DFT results

[PET-OMat-S (machine-learned potential)] AgTi₃ in Pm3̄m, (001) plane strained biaxially by +1%: energy relative to the unstrained cell = 0.965 meV/atom, mean in-plane stress, positive in tension = 0.882 GPa
[DFT-PBEsol] Pb2SSe in P4/nmm, +1.5% biaxial strain in the (001) plane, other dimensions held: energy relative to the unstrained cell = 5.519 meV/atom, mean in-plane stress, positive in tension = 2.139 GPa
[DFT-PBEsol] Al₇Ni in C2/m, (001) plane strained biaxially by -2.25%: energy relative to the unstrained cell = 9.361 meV/atom, mean in-plane stress, positive in tension = -4.684 GPa
[rigid-ion Morse (force field)] MgZn2O3 in Cm, +2% uniaxial strain along [010], other dimensions held: energy relative to the unstrained cell = 2.804 meV/atom, uniaxial stress, positive in tension = 3.784 GPa
[EAM (force field)] Al₈TaTi₃ in Imm2, +2% (010) biaxial strain, out-of-plane dimension fixed: energy relative to the unstrained cell = 5.843 meV/atom, mean in-plane stress, positive in tension = 2.424 GPa
[DFT-PBEsol] Hf3Sn3N8 in R-3m, -2% biaxial strain in the (11-20) plane: energy relative to the unstrained cell = 13.39 meV/atom, mean in-plane stress, positive in tension = -8.088 GPa
[PET-OMAD-S (machine-learned potential)] Ta2O5 in Cmmm, +2% uniaxial strain along [010]: energy relative to the unstrained cell = 4.201 meV/atom, uniaxial stress, positive in tension = 4.872 GPa
[DFT-PBEsol] Na4TeO5 in P-1, +2.4% biaxial strain in the (001) plane: energy relative to the unstrained cell = 4.725 meV/atom, mean in-plane stress, positive in tension = 2.603 GPa